Computed values

Task: estimate the PBEsol on r²SCAN+rVV10 geometries result for Sn-substituted perovskite SrTiO₃ (5 Sn on Ti sites per 8 formula units) (SG P1, 1 SQS cell, unstressed, pc axes a ≤ b ≤ c) (remark: this method missed its lab check; its symmetry isn't settled).
Answer: aa component of the electronic dielectric tensor 4.82, electronic dielectric constant ε∞ along b 4.82 and optical dielectric constant along the c axis 4.85

Task: estimate the PBE0-D3(BJ)//ωB97X-D3(BJ) result for the electron-attachment-induced fragmentation of vapor-phase SiClBr₂I into SiClBrI⁻ and neutral Br (remark: not checked against measurements).
Answer: thermodynamic threshold (T = 0 K) 0.67 eV